Crystal	Space group	System	Method	Remark	Result
Ru9Ir5	P3m1	Co substituting for Ru (site 4 of 9), 11.1% Co	r2SCAN+rVV10	doubtful	net spin moment of the cell 1.967 μB
Cs₂TlAs	P2₁/m, no. 11	Hg incorporated on the Tl sublattice (Hg_Tl), 25% Hg	WC	doubtful	net spin moment of the cell 0.334 μB; largest spin moment on one atom 0.035 μB
TiTa₃Mn₈	P3m1, no. 156	neutral Mn vacancy (V_Mn) (site 4 of 4), 36-atom cell	DFT (PBEsol)	doubtful	net spin moment of the cell 1.425 μB
Rb₂MnSe₂ (rubidium manganese selenide)	Ibam, no. 72	K at the Rb position, sublattice concentration 1/12	DFT (PBEsol)	not the ground state	net spin moment of the cell 30 μB; largest spin moment on one atom 4.233 μB
Tl₂TiFCl₄	P4/mmm, no. 123	neutral F vacancy (V_F), 32-atom cell	DFT (r2SCAN)	-	net spin moment of the cell 5 μB; largest spin moment on one atom 1.026 μB
Hf₂PtS₃Se₃	-	Bi incorporated on the Se sublattice (Bi_Se) (site 1 of 3) in a sheet, 1 in 9	DFT (LDA)	doubtful	net spin moment of the cell 0.332 μB; largest spin moment on one atom 0.125 μB
Fr2MgH4	I4/mmm	neutral H interstitial, 35-atom cell	BLYP	-	net spin moment of the cell 1 μB
Sn₂Si₅	C2/m, no. 12	P incorporated on the Si sublattice (P_Si) (site 2 of 5), 1 in 30	DFT (LDA)	doubtful	net spin moment of the cell 0.080 μB; largest spin moment on one atom 0.013 μB
Fr₂ScInCl₆	Fm3̄m, no. 225	neutral interstitial Fr (Frᵢ), 30-atom cell	SCAN+rVV10	doubtful: the moment doesn't fit the electron count, so bands are partly filled on this k-mesh	net spin moment of the cell 0.671 μB; largest spin moment on one atom 0.455 μB
ordered AlP₀.₁₂₅As₀.₈₇₅	R3, no. 146	Si incorporated on the P sublattice (Si_P), 1 in 4	DFT (r2SCAN)	doubtful: the k-mesh, or the interpolation on it, may be too coarse	net spin moment of the cell 0.250 μB; largest spin moment on one atom 0.046 μB
β-zinc diphosphide	P2₁/c, no. 14	Br incorporated on the Zn sublattice (Br_Zn) (site 1 of 2), 1 in 16	sX-LDA	doubtful	net spin moment of the cell 0.000 μB; largest spin moment on one atom 0.000 μB
ordered In₀.₆Al₀.₄N	R3̄m, no. 166	neutral In vacancy (V_In) (site 1 of 2), 40-atom cell	DFT (PBEsol)	-	net spin moment of the cell 1.028 μB; largest spin moment on one atom 0.102 μB
zinc-blende ZnSe	-	Pt incorporated on the Zn sublattice (Pt_Zn), 1 in 16	DFT (r2SCAN)	-	net spin moment of the cell 2 μB; largest spin moment on one atom 0.832 μB
ordered Sc₀.₂In₀.₆Ga₀.₂N	R3m, no. 160	neutral N vacancy (V_N) (next to 3 In and 1 Sc), 30-atom cell	r2SCAN+D3(BJ)	doubtful: the moment doesn't fit the electron count, so bands are partly filled on this k-mesh	net spin moment of the cell 0.875 μB; largest spin moment on one atom 0.081 μB
tetragonal LaVO4	I41/amd	Er substituting for La, 1 in 6	DFT (r2SCAN)	-	net spin moment of the cell 3.001 μB; largest spin moment on one atom 2.921 μB
NiTi2O5	Cmcm	neutral O vacancy (next to 2 Ni and 2 Ti), 48-atom cell	DFT (r2SCAN)	-	net spin moment of the cell 10 μB; largest spin moment on one atom 1.657 μB
RbScCr₂O₈	C2/m, no. 12	neutral Li in an interstitial position (Liᵢ), 36-atom cell	DFT (r2SCAN)	-	net spin moment of the cell 1 μB; largest spin moment on one atom 0.765 μB
delafossite AgInO2	R-3m	Hf substituting for Ag, 1 in 7	DFT (PBEsol)	doubtful	net spin moment of the cell 0.333 μB
Ni3Sn-type Ni₃In	-	Cu incorporated on the Ni sublattice (Cu_Ni), 1 in 18	hybrid DFT (HSE06)	doubtful	net spin moment of the cell 9.52 μB
Rb2Na3Br5	C2/m	neutral Rb vacancy, 30-atom cell	vdW-DF2	-	net spin moment of the cell 0.977 μB; largest spin moment on one atom 0.089 μB
stannite-type copper cadmium tin selenide	-	Ir incorporated on the Cu sublattice (Ir_Cu), 1 in 8	r2SCAN+rVV10	doubtful: the moment doesn't fit the electron count, so bands are partly filled on this k-mesh	net spin moment of the cell 1.036 μB; largest spin moment on one atom 0.467 μB
HgAl2S4	I-4	Cd substituting for Al (site 1 of 2), 1 in 10	DFT (PBEsol)	-	net spin moment of the cell 0.982 μB; largest spin moment on one atom 0.091 μB
Hf₂ZrS₃Se₃	P31m, no. 157	neutral Cu in an interstitial position (Cuᵢ), 27-atom cell	r2SCAN+D3(BJ)-ATM	doubtful	net spin moment of the cell 0.462 μB; largest spin moment on one atom 0.042 μB
ScInGaN₃	P3̄m1, no. 164	Si incorporated on the N sublattice (Si_N) (next to 3 Ga and 3 In), 1 in 24	MS-PBEl	doubtful	net spin moment of the cell 0.371 μB; largest spin moment on one atom 0.053 μB